Computed values

| Compound | Space group | System | Functional | Remark | Result |
|---|---|---|---|---|---|
| w-AlN | - | substitutional Ru on the Al site, charge -1, spin 1, about C3v symmetry, nucleus: N with 3 Al at 1.82 to 1.85 Å and 1 Ru at 2.12 Å, 2.12 Å from the atom with the most spin, mean of 3 alike | r²SCAN on HSE06 geometries | the ground state is unsure | quadrupole coupling eQVzz/h of ¹⁴N 0.99 MHz; net spin on the atom (in its Voronoi cell) 0.113 electrons |
| wurtzite GaN | P6_3mc, No. 186 | interstitial Rh atom, charge 0, spin 1/2, about C1 symmetry, nucleus: N with 3 Ga at 1.85 to 2.10 Å and 1 Rh at 1.92 Å, 1.92 Å from the atom with the most spin | DD-PBE0 on HSE06 geometries | the sign means little, as η is near 1 | quadrupole coupling eQVzz/h of ¹⁴N -1.02 MHz |